Calculated properties

At the RPA@PBEsol//r2SCAN+rVV10 level, the reaction H(surface) + HBr(g) → Br(surface) + H2(g) on Ge(100)-(2×1), with one H on each dimer atom, after replacing 0.8 H per nm² by Br (1.28 nm² cell) (remark: r2SCAN+rVV10 missed its lab check on metals) shows an average reaction energy from zero to this coverage of -0.88 eV.

At the r2SCAN+rVV10//rev-vdW-DF2 level, the reaction ZrCl4* + SiCl3* → ZrCl3* + SiCl4* on Si-terminated ZrSi2(021) (axes c < a < b) (remark: the same calculation in rev-vdW-DF2 missed its lab check; close to its periodic image, so may depend on the cell's size; a lower path, on which other bonds change too, may exist; further bonds break past the saddle) shows a reaction barrier referenced to the separately adsorbed reactants of 1.61 eV.

At the DFT (r2SCAN) level, an O vacancy holding one H (charge +1) in a-In–Ga–Zn–O with cation ratio In:Ga:Zn = 1:1:2 (remark: not checked against measurements; a learned potential made the glass; with the core hole its sign may differ; some sites include a lasting rearrangement of the glass) shows a 1σ spread over 24 sites of the initial-state O 1s core-level shift, site-averaged over O atoms within 4 Å of the defect, relative to those atoms without the defect of 0.08 eV.

According to RPBE at r2SCAN's lattice, a complex of chlorine on the oxygen site and beryllium on the gallium site in monoclinic gallium oxide (charge +2, at a 4-fold site of Ga and a 3-fold site of O, C1 symmetry, local vibrational mode: the highest of 2) (remark: its lab check passed, but had no case like this; the ground state's spin is unsure) has a ν_harm of 908 cm-1.

At the r2SCAN-D4//ωB97X-D3(BJ) level, the gas-phase dissociation SeCl(NEt2) → SeCl + NEt2 (remark: not checked against measurements) shows a bond dissociation energy at 0 K of 2.17 eV.

According to rev-vdW-DF2, Ru(CO)4 adsorbed on Ru(0001) with a precoverage of 7.9 CO nm⁻² (1.02 nm² cell) (remark: this method missed its lab check on clean surfaces; a ligand is bound by another atom than usual; an adsorbed state may be short-lived; it may split as it lands) has a change in adsorption energy relative to the clean surface (positive = weaker binding) of 0.67 eV.

According to HSE06-D3(BJ)//r2SCAN+rVV10, the reaction Si-H* + WCl5 → Si-WCl4* + HCl (ligand exchange on a hydrogen-ended surface) on H-terminated Si(100)-(2×1) with one H per dimer atom (1.18 nm² cell) (remark: not checked against measurements) has a binding energy of the reactant to the surface (negative if bound) of -1.06 eV, a ΔE from infinitely separated reactants to infinitely separated products of -0.51 eV, a net energy change for adsorption plus surface reaction, starting from separated reactants and excluding product desorption of -0.50 eV and a desorption energy of the gas-phase product of -0.01 eV.

According to DD-PBE0 on HSE06 geometries, yttrium on the germanium site in rutile germanium dioxide (charge +1, spin 1, about C2v symmetry, nucleus: Y with 8 O at 2.04 to 2.85 Å, part of the defect, 2.32 Å from the atom with the most spin) (remark: the isotropic part lacks core polarization) has a ⁸⁹Y isotropic hyperfine coupling constant of 4.32 MHz and an anisotropic ⁸⁹Y hyperfine parameter b (A∥ = a + 2b) of -0.06 MHz.

At the r2SCAN+rVV10 level, an extra hydrogen atom in an interstitial position near the boundary between HfO2 (amorphous) and MoS2 (monolayer) (0.5 Å into the amorphous HfO2 from interface 2, bonded to 1 O at charge +1, bonded to 1 S at charge -1, Fermi level at the VBM of monolayer MoS2, against H2 molecules) (remark: one site in one model; not checked against measurements) shows a ΔEf, charge state +1 of -2.28 eV and a ΔEf, charge state -1 of 2.96 eV.

According to DFT (r2SCAN), interfacial Ta at coincident Cu(001)/TiN(001) (one solute atom per 0.83 nm², matched at 13:9 surface cells, rotated by 33.7°, TiN strained by 1.5% and 1.5%) (remark: not checked against measurements; an idealized interface, with no sites tried inside the TiN) has a fracture-surface segregation energy of a solute from a substitutional site in bulk Cu to the TiN fracture surface, negative if bound of 2.91 eV.

According to DFT (r2SCAN), chromium diffusing interstitially in 4H-silicon carbide (path: the lowest for long-range travel within one plane, charge +1) (remark: a change of spin could lower the barrier; the supercell may bias an open shell's anisotropy; a doubtful electronic state; it may have changed its form; not checked against measurements) has a diffusion barrier for the most favourable orientation under uniaxial [100] loading, strain +1% of 3.234 eV.

According to hybrid DFT (HSE06), silver on the silicon site in β-silicon nitride (charge +1, spin 2, about Cs symmetry, nucleus: Si with 4 N at 1.71 to 1.76 Å, 1.76 Å from the atom with the most spin, the lower in axial coupling's size of 2 such) (remark: the ground state is unsure; the isotropic part lacks core polarization) has an eigenvalue of A(²⁹Si) closest to zero of 6.97 MHz, a ²⁹Si principal hyperfine coupling constant (intermediate in magnitude) of 7.40 MHz and a ²⁹Si A-tensor eigenvalue of greatest magnitude of 7.77 MHz.

At the binary-encounter-Bethe (BEB) theory on G0W0 levels//ωB97X-D3(BJ) level, gaseous SI (name: sulfur monoiodide) (remark: not checked against measurements) shows an electron-impact total ionization cross section (TICS) at 70 eV of 9.22 Å², an electron-impact total ionization cross section (TICS) at 100 eV of 8.43 Å², an electron-impact total ionization cross section (TICS) at 200 eV of 6.12 Å², an electron-impact total ionization cross section (TICS) at 500 eV of 3.35 Å² and an electron-impact total ionization cross section (TICS) at 1000 eV of 1.97 Å².

At the DFT (r2SCAN) level, an In atom (bonded to 5 O; to 6 O without the defect; 2.62 Å from the defect) at an O vacancy (charge 0; the missing O was bonded to 3 In and 1 Zn; nearest metals In at 1.7 Å, Zn at 1.8 Å, In at 2.1 Å, In at 2.6 Å and Zn at 3.5 Å) in amorphous In-Ga-Zn oxide (In:Ga:Zn = 2:1:2) (remark: not checked against measurements; a learned potential made the glass; with the core hole its sign may differ) shows an initial-state ΔBE(In 1s) vs. the In mean in the defect-free film of 0.32 eV and a defect-induced initial-state shift in the In 1s binding energy of the same atom of 0.04 eV.

At the transition-state theory on r2SCAN+rVV10 level, an individual Nb atom on the (110) surface of Cu (remark: this method missed its lab check on barriers; the adatom is metastable, as it's lower once it enters or rearranges the surface; functionals disagree on its spin; only a scale, as the barrier is under 3 kT) shows a rate constant k_hop(400 °C) per path, easiest direction of 1.1e+11 s⁻¹.

At the LAK on r2SCAN geometries level, manganese-doped 4H-SiC (P6_3mc) with [Mn_Si] = 7.6×10²⁰ cm⁻³ (1.56% of that sublattice) (periodic array of neutral dopants, site beside 4 C (quasi-cubic), at the undoped r2SCAN lattice, site symmetry 3m, no spin-orbit coupling) (remark: not checked against measurements; another form is close in energy, and other methods may prefer it) shows a doping-induced shift of the lowest level of the split valence band edge (majority spin) of -0.078 eV, a share of the majority-spin VBM spectral weight carried by the lowest split level of 88 %, an energy of the second-lowest majority-spin VBM-derived level relative to the undoped VBM of 1.393 eV and a majority-spin spectral weight of the second-lowest level of the split valence band edge of 8 %.